DFT-LDA predicts that Np2NSb (R-3m) has a calculated band-gap energy of 0.00 eV.
DFT-LDA predicts that HfPtSi2 (Pmn21) has an average DOS within approximately ±0.2 eV of the Fermi level of 0.280 states/eV per atom.
GGA-PBEsol gives a neutral Sb monovacancy (site 1 of 4) in Al3PSb2 (Pm) (48-site supercell, all Δμ = 0 relative to the elemental phases) (remark: doubtful) an energy of formation of 2.59 eV.
HSE06+D3(BJ) predicts that a two-dimensional (2D) nanosheet of TiCl2 (titanium(II) chloride) (R3m) (4 ML) has a calculated band-gap energy of 1.29 eV.